Relaxed structures from a DFT study of Be on Ga's site next to a vacancy of As in InGaAs2 (P-4m2)

They can include metastable forms and reference structures, such as a clean host or a free molecule. Learned potentials proposed many of the starting structures, and made any amorphous part.

A periodic cell (As127BeGa63In64), relaxed in HSE06:
255
Lattice="-16.6389 0 11.8529 16.6389 0 11.8529 0 16.6389 -11.8529" pbc="T T T"
As -0.003 14.559 -10.258
Ga -2.08 14.56 -8.884
Ga 2.079 14.558 -8.891
As 2.079 16.633 -7.524
In -0.008 8.319 -5.912
In -4.162 12.481 -5.924
In -0.003 12.477 -5.926
In 4.161 12.477 -5.926
As -0.007 6.233 -4.324
As -4.16 10.394 -4.335
As -0.004 10.401 -4.325
As 4.163 10.401 -4.325
As -8.321 14.565 -4.338
As -4.159 14.562 -4.332
As 0.003 14.554 -4.336
As 4.155 14.554 -4.336
As 8.318 14.563 -4.332
Ga 2.079 6.238 -2.962
Ga -6.238 10.396 -2.962
Ga -2.084 10.403 -2.959
Ga 2.079 10.394 -2.961
Ga 6.242 10.403 -2.959
Ga 2.079 14.543 -2.952
Ga -10.395 14.559 -2.963
Ga -6.239 14.563 -2.966
Ga -2.074 14.562 -2.968
Ga 6.232 14.562 -2.968
Ga 10.397 14.563 -2.966
As -2.088 8.318 -1.596
As 2.079 8.316 -1.593
As -6.241 12.48 -1.596
As -2.083 12.483 -1.593
As 2.079 12.466 -1.592
As 6.241 12.483 -1.594
As -2.064 16.636 -1.595
As 6.222 16.636 -1.596
In -0.02 4.156 -0.009
In -8.321 8.314 0.006
In -4.163 8.313 0.005
In -0.006 8.323 -0.005
In 4.164 8.323 -0.005
In 8.321 8.313 0.005
In -12.471 12.477 0.005
In -8.315 12.477 0.007
In -4.161 12.485 0.003
In -0.002 12.491 0
In 4.16 12.491 0
In 8.32 12.485 0.002
In 12.474 12.477 0.007
In -12.472 16.636 -0.005
In 16.63 16.636 -0.005
As -4.17 2.083 1.597
As -0.009 2.077 1.588
As 4.167 2.077 1.588
As -8.343 6.227 1.588
As -4.165 6.23 1.601
As -0.007 6.238 1.586
As 4.165 6.238 1.586
As 8.324 6.23 1.6
As -12.482 10.4 1.605
As -8.319 10.394 1.601
As -4.163 10.399 1.594
As -0.003 10.403 1.59
As 4.162 10.404 1.59
As 8.321 10.399 1.594
As 12.477 10.394 1.6
As -12.478 14.559 1.595
As -8.32 14.561 1.599
As -4.159 14.566 1.597
As 0.009 14.579 1.583
As 4.15 14.579 1.582
As 8.318 14.566 1.597
As 12.478 14.562 1.598
Ga 2.079 2.059 2.943
Ga 2.079 6.241 2.941
Ga -2.084 2.082 2.967
Ga 6.242 2.082 2.967
Ga -6.251 6.227 2.959
Ga -2.076 6.222 2.969
Ga 6.234 6.222 2.969
Ga -14.56 10.399 2.979
Ga -10.398 10.394 2.971
Ga -6.237 10.394 2.971
Ga -2.081 10.407 2.959
Ga 2.079 10.409 2.951
Ga 6.24 10.407 2.958
Ga 10.396 10.394 2.97
Ga 14.557 10.394 2.971
Ga -10.401 14.56 2.969
Ga -6.239 14.565 2.969
Ga -2.071 14.575 2.954
Ga 2.079 14.565 2.961
Ga 6.229 14.575 2.954
Ga 10.398 14.565 2.968
As -2.077 0.004 4.338
As -6.237 4.157 4.339
As 2.079 4.152 4.292
As -10.41 8.304 4.324
As -6.239 8.307 4.336
As -2.094 8.316 4.323
As 2.079 8.321 4.313
As 6.253 8.317 4.323
As 10.398 8.307 4.335
As -14.56 12.481 4.334
As -10.397 12.477 4.333
As -6.24 12.479 4.332
As -2.081 12.489 4.324
As 2.079 12.481 4.327
As 6.239 12.489 4.323
As 10.398 12.479 4.331
As 14.556 12.477 4.333
As -2.059 4.151 4.358
As 6.217 4.151 4.358
As 2.079 16.628 4.351
In -4.153 0.016 5.939
In 0.003 0.014 5.938
In 4.155 0.014 5.938
In 8.31 0.016 5.939
In -4.152 4.15 5.936
In 0.052 4.079 5.933
In 4.106 4.079 5.933
In 8.31 4.15 5.936
In -8.326 4.156 5.924
In -12.473 8.319 5.941
In -8.326 8.308 5.924
In -4.159 8.304 5.942
In -0.006 8.342 5.895
In 4.165 8.343 5.895
In 8.317 8.305 5.942
In 12.485 8.309 5.923
In -8.318 12.48 5.929
In -4.158 12.482 5.924
In -0.003 12.49 5.917
In 4.161 12.49 5.917
In 8.317 12.482 5.924
As -12.472 2.085 7.528
As -8.293 2.083 7.529
As 12.451 2.084 7.529
As -12.474 6.233 7.529
As -8.302 6.232 7.528
As -4.122 6.223 7.544
As -0.011 6.223 7.49
As 4.169 6.223 7.49
As 8.281 6.224 7.544
As 12.461 6.232 7.527
As -8.32 10.394 7.518
As -4.161 10.398 7.52
As -0.003 10.406 7.515
As 4.162 10.406 7.515
As 8.32 10.398 7.519
As -4.16 14.566 7.514
As -0.004 14.561 7.525
As 4.163 14.561 7.525
As -4.096 2.089 7.551
As 0.137 2.058 7.593
As 4.02 2.058 7.593
As 8.254 2.089 7.551
Be 2.079 1.563 8.576
Ga 2.08 6.7 8.621
Ga -14.56 2.086 8.889
Ga -10.382 2.083 8.89
Ga -6.197 2.086 8.895
Ga -1.978 2.084 8.903
Ga 6.136 2.084 8.903
Ga 10.355 2.087 8.895
Ga 14.54 2.083 8.89
Ga -10.387 6.234 8.892
Ga -6.214 6.227 8.898
Ga -2.05 6.215 8.944
Ga 6.208 6.215 8.944
Ga 10.373 6.228 8.898
Ga 14.545 6.234 8.892
Ga -6.242 10.396 8.891
Ga -2.084 10.401 8.89
Ga 6.243 10.401 8.89
Ga 2.079 10.478 8.873
Ga -2.086 14.559 8.889
Ga 2.079 14.582 8.886
As 2.079 0.026 10.177
As -10.391 -0.001 10.257
As -6.23 0.002 10.259
As 10.388 0.002 10.259
As -1.783 4.15 10.313
As -14.56 4.161 10.263
As -10.359 4.158 10.267
As -6.131 4.157 10.279
As 5.941 4.15 10.312
As 10.29 4.158 10.279
As 14.517 4.158 10.266
As -10.393 8.318 10.257
As -6.236 8.314 10.26
As -2.075 8.322 10.261
As 6.234 8.322 10.261
As 10.394 8.314 10.26
As 2.079 8.43 10.309
As -6.24 12.48 10.256
As -2.086 12.478 10.26
As 2.079 12.517 10.27
As 6.244 12.477 10.26
In -4.144 0.003 11.849
In 0.037 0.017 11.822
In 4.121 0.017 11.822
In 8.302 0.003 11.848
In -12.461 4.156 11.844
In -8.252 4.157 11.847
In -3.976 4.155 11.832
In 0.558 4.163 11.76
In 3.601 4.163 11.761
In 8.134 4.156 11.831
In 12.41 4.157 11.847
In -8.311 0.002 11.854
In 12.469 0.002 11.854
In -4.159 8.314 11.858
In -0.031 8.301 11.893
In 4.19 8.302 11.893
In -0.009 12.477 11.858
As -4.135 2.087 13.438
As 0.044 2.114 13.401
As 4.115 2.113 13.401
As 8.293 2.087 13.438
As -4.137 6.227 13.44
As 0.037 6.191 13.425
As 4.122 6.191 13.426
As -8.311 2.083 13.45
As 0.001 10.4 13.457
Ga 2.079 2.047 14.813
Ga -6.225 2.086 14.81
Ga -2.043 2.098 14.78
Ga 6.201 2.098 14.78
Ga 10.383 2.086 14.81
Ga -6.229 6.228 14.812
Ga -2.054 6.221 14.796
Ga 6.212 6.221 14.796
Ga 2.079 6.277 14.83
As -10.404 0.004 16.191
As -6.243 0.011 16.189
As -2.068 0.02 16.17
As 6.226 0.02 16.17
As 10.401 0.01 16.189
As -6.244 4.157 16.191
As -2.071 4.156 16.182
As 2.079 4.158 16.17
As 6.229 4.156 16.182
As -2.07 8.304 16.177
As 2.079 8.334 16.214
In -4.153 0.013 17.77
In -0.005 0.005 17.785
In 4.164 0.005 17.785
In 8.311 0.012 17.77
In -4.155 4.156 17.776
In 0.013 4.159 17.774
In 4.145 4.159 17.775
As -0.009 2.085 19.381
As -2.09 0 22.109
As 2.079 0.011 22.115

A periodic cell (As127BeGa63In64, charge +2), relaxed in DD-r2SCAN (8% exact exchange):
255
Lattice="-16.578 0 11.8196 16.578 0 11.8196 0 16.578 -11.8196" pbc="T T T"
As 0.012 14.541 -10.161
Ga 2.148 14.569 -8.829
As -2.055 16.559 -7.471
In 0.004 8.301 -5.914
In 0.011 12.446 -5.91
In 4.148 12.437 -5.907
In -8.306 16.575 -5.892
In -4.177 16.567 -5.87
In 8.295 16.576 -5.903
As 0.005 6.22 -4.315
As -4.14 10.361 -4.313
As 0.003 10.369 -4.319
As 4.144 10.364 -4.313
As -8.294 14.504 -4.304
As -4.143 14.49 -4.304
As 0.009 14.527 -4.335
As 4.142 14.512 -4.322
As 8.289 14.503 -4.314
Ga -6.217 10.368 -2.957
Ga -2.066 10.374 -2.959
Ga 2.073 10.371 -2.956
Ga 6.217 10.365 -2.954
Ga -2.058 14.518 -2.96
Ga 2.075 14.511 -2.959
Ga 6.215 14.51 -2.958
Ga -10.362 14.505 -2.939
Ga -6.223 14.506 -2.946
As -2.068 8.293 -1.589
As 2.076 8.291 -1.588
As -6.214 12.434 -1.591
As -2.065 12.442 -1.599
As 2.074 12.438 -1.597
As 6.213 12.438 -1.597
As 2.075 16.575 -1.591
In 0.011 4.533 -0.305
In -4.189 4.191 0.016
In -4.152 8.317 -0.011
In 0.005 8.287 0.01
In 4.155 8.3 0
In 8.293 8.289 0.003
In -12.423 12.422 0
In -8.285 12.434 0.003
In -4.139 12.442 -0.004
In 0.004 12.426 -0.004
In 4.145 12.435 -0.001
In 8.283 12.43 -0.002
In 12.389 16.532 0.016
In 0.005 16.573 0.003
In 4.144 16.575 0.004
In 8.274 16.57 0
In 4.196 4.124 0.08
As -4.264 2.072 1.565
As -8.3 6.22 1.594
As -4.178 6.245 1.597
As 4.176 6.232 1.6
As 8.298 6.218 1.596
As -12.429 10.359 1.596
As -8.289 10.361 1.593
As -4.145 10.37 1.596
As 0.003 10.35 1.603
As 4.149 10.364 1.596
As 8.289 10.362 1.593
As 12.433 10.352 1.596
As -12.402 14.491 1.6
As -8.28 14.504 1.596
As -4.14 14.505 1.596
As 0.002 14.496 1.593
As 4.144 14.503 1.596
As 8.278 14.502 1.594
As 12.4 14.477 1.597
As 4.133 2.072 1.683
As 0.012 6.181 1.659
Ga -2.129 6.224 2.945
Ga -2.069 14.498 2.95
Ga 14.449 14.498 2.945
Ga -10.369 6.22 2.959
Ga -6.25 6.226 2.972
Ga 2.148 6.154 2.991
Ga 6.243 6.216 2.974
Ga 2.083 10.339 2.956
Ga -14.495 10.384 2.956
Ga -10.357 10.363 2.957
Ga -6.221 10.363 2.954
Ga -2.076 10.355 2.954
Ga 6.221 10.359 2.957
Ga 10.357 10.359 2.954
Ga 14.502 10.367 2.954
Ga -10.335 14.507 2.974
Ga -6.21 14.505 2.955
Ga 2.073 14.493 2.952
Ga 6.209 14.503 2.959
Ga 10.328 14.497 2.972
Ga -2.589 2.072 3.284
Be 2.612 2.072 3.287
As 2.087 0.125 4.239
As 2.087 4.019 4.239
As -6.23 4.148 4.328
As 6.226 4.142 4.325
As -2.056 4.164 4.349
As -10.358 8.291 4.316
As -6.222 8.295 4.323
As -2.068 8.28 4.317
As 2.077 8.255 4.311
As 6.221 8.292 4.322
As 10.359 8.29 4.314
As -10.357 12.43 4.322
As -6.219 12.432 4.314
As -2.068 12.427 4.315
As 2.074 12.418 4.313
As 6.22 12.432 4.316
As 10.356 12.428 4.323
As 14.51 12.443 4.317
As -14.501 12.467 4.311
As -2.072 16.574 4.308
As 2.074 16.572 4.308
As 10.348 16.574 4.328
In 0.082 0.043 5.913
In 4.134 0.002 5.899
In -8.306 4.147 5.927
In 0.082 4.102 5.913
In 4.134 4.143 5.899
In 8.295 4.147 5.917
In -4.177 4.156 5.95
In -12.431 8.303 5.903
In -8.295 8.29 5.919
In -4.146 8.293 5.909
In 0.011 8.277 5.909
In 4.148 8.285 5.912
In 8.292 8.292 5.914
In 12.433 8.302 5.899
In -8.286 12.43 5.914
In -4.145 12.421 5.899
In 0.004 12.422 5.906
In 4.147 12.42 5.903
In 8.283 12.433 5.919
In 12.432 12.429 5.909
In -4.143 16.574 5.896
In 0.001 16.56 5.889
In 4.141 16.575 5.903
As -12.425 2.072 7.498
As -8.295 2.072 7.514
As -4.147 2.072 7.519
As 0.008 2.072 7.536
As 4.151 2.072 7.5
As 8.293 2.072 7.507
As 12.426 2.072 7.491
As -12.418 6.222 7.492
As -8.294 6.218 7.515
As -4.143 6.232 7.516
As 0.009 6.196 7.484
As 4.143 6.211 7.498
As 8.289 6.219 7.506
As 12.42 6.222 7.49
As -8.289 10.361 7.508
As -4.14 10.362 7.507
As 0.003 10.353 7.501
As 4.144 10.359 7.506
As 8.289 10.361 7.508
As -4.158 14.501 7.49
As 0.005 14.503 7.505
As 4.16 14.5 7.492
Ga -14.481 6.249 8.838
Ga 14.489 6.257 8.829
Ga -2.089 14.466 8.829
Ga 2.097 14.474 8.838
Ga -10.361 2.072 8.88
Ga -6.226 2.072 8.878
Ga -2.074 2.072 8.882
Ga 2.096 2.072 8.879
Ga 6.218 2.072 8.865
Ga 10.359 2.072 8.864
Ga -10.362 6.218 8.881
Ga -6.223 6.216 8.874
Ga -2.058 6.204 8.86
Ga 2.075 6.211 8.86
Ga 6.215 6.213 8.862
Ga 10.355 6.227 8.865
Ga -2.066 10.348 8.861
Ga -6.217 10.354 8.863
Ga 2.073 10.352 8.863
Ga 6.217 10.357 8.865
Ga -6.223 14.495 8.865
As -10.364 0.004 10.24
As -6.213 -0.001 10.23
As -2.069 -0.001 10.231
As 6.211 0 10.223
As 10.348 -0.002 10.22
As -14.408 4.132 10.203
As -10.364 4.14 10.24
As -6.213 4.145 10.23
As -2.069 4.145 10.231
As 2.075 4.147 10.229
As 6.211 4.144 10.223
As 10.348 4.146 10.22
As 14.434 4.134 10.19
As -10.357 8.293 10.227
As -6.214 8.288 10.228
As -2.065 8.281 10.22
As 2.074 8.285 10.223
As 6.213 8.285 10.222
As 10.356 8.295 10.223
As -6.222 12.427 10.223
As -2.068 12.429 10.231
As 2.076 12.432 10.232
As 6.221 12.429 10.227
In 0.011 16.19 11.515
In -8.281 -0.001 11.825
In -4.142 -0.001 11.825
In -8.281 4.146 11.825
In -4.142 4.145 11.824
In 0.005 4.149 11.823
In 4.144 4.148 11.824
In 8.274 4.153 11.819
In -4.139 8.28 11.815
In 0.004 8.297 11.816
In 4.145 8.287 11.819
In 8.283 8.292 11.818
In -4.152 12.406 11.809
In 0.005 12.435 11.829
In -12.382 0.021 11.899
As -8.264 2.072 13.413
As -4.137 2.072 13.415
As -0.001 2.072 13.411
As 4.131 2.072 13.412
As 8.24 2.072 13.404
As -4.14 6.217 13.415
As 0.002 6.227 13.413
As 4.144 6.22 13.415
As 0.003 10.372 13.422
Ga -10.32 2.072 14.776
Ga -6.203 2.072 14.778
Ga -2.068 2.072 14.77
Ga 2.064 2.072 14.772
Ga 6.185 2.072 14.783
Ga 10.254 2.072 14.806
Ga -6.21 6.218 14.775
Ga -2.069 6.224 14.77
Ga 2.073 6.229 14.771
As -10.352 0.003 16.145
As -6.217 -0.001 16.134
As 6.215 -0.001 16.136
As -6.217 4.145 16.134
As -2.072 4.149 16.127
As 6.215 4.146 16.136
As 2.074 4.151 16.128
As -2.068 8.295 16.134
As 2.074 8.304 16.133
In -4.143 4.149 17.715
In 4.141 4.147 17.723
In 0.001 4.162 17.709
As 0.003 2.072 19.293
Ga -2.065 2.072 20.621
Ga 2.066 2.072 20.635
As -2.144 0.011 22.009
As 2.169 0.013 22.022

A periodic cell (As127BeGa63In64), relaxed in DD-r2SCAN (8% exact exchange):
255
Lattice="-16.578 0 11.8196 16.578 0 11.8196 0 16.578 -11.8196" pbc="T T T"
As -0.002 14.506 -10.225
Ga -2.071 14.507 -8.86
Ga 2.072 14.506 -8.865
As 2.072 16.574 -7.505
In -0.007 8.288 -5.898
In -4.147 12.435 -5.908
In -0.003 12.432 -5.91
In 4.146 12.432 -5.91
As -0.007 6.21 -4.31
As -4.144 10.356 -4.321
As -0.004 10.362 -4.311
As 4.147 10.362 -4.311
As -8.291 14.513 -4.324
As -4.144 14.509 -4.317
As 0.003 14.501 -4.32
As 4.14 14.501 -4.32
As 8.288 14.509 -4.317
Ga 2.072 6.214 -2.955
Ga -6.215 10.358 -2.954
Ga -2.076 10.364 -2.952
Ga 2.072 10.354 -2.955
Ga 6.219 10.364 -2.952
Ga -10.357 14.506 -2.956
Ga -6.217 14.51 -2.959
Ga -2.067 14.508 -2.959
Ga 6.21 14.508 -2.959
Ga 10.36 14.51 -2.959
Ga 2.072 14.488 -2.942
As -2.079 8.287 -1.596
As 2.072 8.284 -1.593
As -6.218 12.435 -1.596
As -2.076 12.437 -1.594
As 2.072 12.417 -1.591
As 6.219 12.437 -1.594
As -2.057 16.575 -1.594
As 6.201 16.575 -1.594
In -0.019 4.14 -0.009
In -8.29 8.285 0.004
In -4.147 8.283 0.004
In -0.006 8.291 -0.005
In 4.149 8.291 -0.005
In 8.29 8.283 0.004
In -12.426 12.432 0.005
In -8.285 12.432 0.006
In -4.146 12.439 0.002
In -0.002 12.444 0
In 4.145 12.444 0
In 8.289 12.439 0.002
In 12.428 12.432 0.006
In -12.427 16.575 -0.005
In 16.57 16.575 -0.005
As -4.154 2.075 1.596
As -0.008 2.07 1.587
As 4.151 2.07 1.587
As -8.311 6.204 1.586
As -4.149 6.208 1.599
As -0.006 6.215 1.586
As 4.149 6.215 1.586
As 8.293 6.208 1.599
As -12.436 10.363 1.603
As -8.288 10.357 1.599
As -4.147 10.36 1.593
As -0.003 10.365 1.589
As 4.146 10.365 1.589
As 8.29 10.36 1.593
As 12.431 10.357 1.599
As -12.433 14.506 1.595
As -8.29 14.508 1.597
As -4.145 14.512 1.596
As 0.008 14.524 1.583
As 4.136 14.524 1.583
As 8.288 14.512 1.596
As 12.433 14.508 1.597
Ga 2.072 2.052 2.937
Ga -6.228 6.205 2.95
Ga 2.072 6.217 2.933
Ga 2.072 10.37 2.943
Ga -2.064 14.521 2.945
Ga 6.207 14.521 2.945
Ga -2.076 2.075 2.958
Ga 6.219 2.075 2.958
Ga -2.068 6.2 2.96
Ga 6.211 6.2 2.96
Ga -14.506 10.362 2.97
Ga -10.36 10.357 2.962
Ga -6.214 10.356 2.961
Ga -2.073 10.368 2.95
Ga 6.216 10.368 2.95
Ga 10.358 10.356 2.961
Ga 14.504 10.357 2.962
Ga -10.363 14.507 2.96
Ga -6.217 14.512 2.959
Ga 2.072 14.511 2.952
Ga 10.36 14.512 2.959
As -2.07 0.005 4.322
As -6.214 4.142 4.322
As -2.052 4.137 4.341
As 2.072 4.137 4.279
As 6.195 4.137 4.341
As -10.373 8.272 4.305
As -6.217 8.277 4.319
As -2.087 8.285 4.308
As 2.072 8.29 4.298
As 6.23 8.285 4.308
As 10.36 8.277 4.319
As -14.506 12.436 4.318
As -10.359 12.431 4.317
As -6.217 12.434 4.315
As -2.073 12.443 4.307
As 2.072 12.435 4.311
As 6.217 12.443 4.307
As 10.36 12.434 4.315
As 14.503 12.431 4.317
As 2.072 16.569 4.331
In -4.138 0.016 5.922
In 0.002 0.016 5.922
In 4.142 0.016 5.922
In 8.282 0.016 5.922
In -8.295 4.141 5.905
In -4.137 4.135 5.919
In 0.049 4.066 5.917
In 4.094 4.066 5.917
In 8.281 4.135 5.919
In -12.428 8.288 5.922
In -8.297 8.278 5.905
In -4.145 8.274 5.925
In -0.006 8.312 5.88
In 4.149 8.312 5.88
In 8.288 8.274 5.925
In 12.44 8.278 5.905
In -8.288 12.435 5.912
In -4.144 12.436 5.907
In -0.003 12.445 5.9
In 4.146 12.445 5.9
In 8.287 12.436 5.907
As -12.426 2.078 7.509
As -8.264 2.076 7.511
As -4.083 2.081 7.533
As 8.226 2.081 7.533
As 12.407 2.076 7.511
As -12.428 6.21 7.51
As -8.272 6.209 7.509
As -4.107 6.201 7.527
As -0.007 6.2 7.477
As 4.151 6.2 7.476
As 8.25 6.201 7.527
As 12.415 6.209 7.509
As -8.291 10.356 7.499
As -4.146 10.36 7.502
As -0.003 10.369 7.498
As 4.146 10.369 7.498
As 8.29 10.36 7.502
As -4.144 14.513 7.496
As -0.004 14.509 7.505
As 4.147 14.509 7.505
As 0.133 2.053 7.576
As 4.011 2.053 7.576
Be 2.072 1.561 8.559
Ga 2.072 6.67 8.605
Ga 2.072 10.44 8.848
Ga -14.506 2.079 8.863
Ga -10.345 2.076 8.864
Ga -6.175 2.079 8.87
Ga -1.974 2.076 8.877
Ga 6.117 2.076 8.877
Ga 10.319 2.079 8.869
Ga 14.488 2.076 8.864
Ga -10.349 6.211 8.866
Ga -6.192 6.205 8.873
Ga -2.042 6.194 8.918
Ga 6.185 6.194 8.918
Ga 10.335 6.205 8.873
Ga 14.493 6.211 8.866
Ga -6.22 10.358 8.865
Ga -2.077 10.364 8.864
Ga 6.22 10.364 8.864
Ga -2.078 14.506 8.863
Ga 2.072 14.53 8.859
As -10.353 0 10.223
As -6.208 0.002 10.226
As 2.072 0.02 10.152
As 10.351 0.002 10.226
As -14.506 4.146 10.23
As -10.321 4.143 10.233
As -6.109 4.143 10.246
As 10.252 4.143 10.246
As 14.464 4.143 10.233
As -10.355 8.287 10.224
As -6.214 8.285 10.227
As -2.067 8.292 10.229
As 6.211 8.292 10.229
As 10.357 8.285 10.227
As -6.217 12.435 10.223
As -2.078 12.433 10.227
As 6.221 12.433 10.227
As 2.072 12.472 10.236
As -1.779 4.135 10.278
As 5.923 4.135 10.278
As 2.072 8.399 10.276
In 0.559 4.148 11.711
In 3.584 4.148 11.711
In -8.282 0.002 11.82
In -4.13 0.003 11.814
In 0.035 0.017 11.792
In 4.108 0.017 11.792
In 8.274 0.003 11.814
In 12.425 0.002 11.82
In -12.415 4.14 11.81
In -8.222 4.142 11.813
In -3.962 4.141 11.798
In 8.105 4.141 11.798
In 12.365 4.142 11.813
In -4.144 8.285 11.824
In -0.009 12.432 11.824
In -0.031 8.271 11.86
In 4.174 8.271 11.86
As -8.281 2.075 13.415
As -4.121 2.079 13.403
As 0.043 2.111 13.362
As 4.1 2.111 13.362
As 8.265 2.079 13.403
As -4.123 6.204 13.405
As 0.036 6.164 13.386
As 4.107 6.164 13.386
As 0.001 10.363 13.423
Ga -2.034 2.092 14.735
Ga 6.178 2.092 14.735
Ga 2.072 2.042 14.767
Ga -6.203 2.079 14.767
Ga 10.347 2.079 14.767
Ga -6.207 6.205 14.77
Ga -2.045 6.197 14.751
Ga 6.188 6.197 14.751
Ga 2.072 6.252 14.784
As -10.365 0.005 16.141
As -6.219 0.011 16.139
As -2.06 0.021 16.118
As 6.203 0.021 16.118
As 10.363 0.011 16.139
As -6.221 4.142 16.141
As -2.063 4.141 16.13
As 2.072 4.143 16.119
As 6.206 4.141 16.13
As -2.062 8.272 16.125
As 2.072 8.302 16.161
In -4.136 0.013 17.719
In -0.005 0.005 17.732
In 4.148 0.005 17.732
In 8.279 0.013 17.719
In -4.139 4.141 17.725
In 0.013 4.144 17.723
In 4.131 4.144 17.723
As -0.009 2.078 19.329
As -2.081 0 22.043
As 2.072 0.011 22.048
